DFT results

* antimony oxybromide (SbOBr) in P4/nmm: HSEsol computed smallest direct gap 3.023 eV
* HfIn2Ti3 in P4/mmm: r2SCAN-L density of states within about 0.2 eV of the Fermi level 0.933 states/eV per atom
* Ga4N2AsSb in Pmm2: PET-OMAD-S (machine-learned potential) lowest optical phonon at the zone centre (negative if imaginary) -42.52 cm⁻¹
* Br4InKRb2 in P2/m, uniaxially strained by -1% along [001]: r2SCAN volume 38.8 Å³ per atom